PET-OMAD-S (machine-learned potential) run on Hf2Zr3TiN6 in P3m1, trigonal, -2.4% biaxial strain parallel to (0001) finished: volume = 11.0 Å³/atom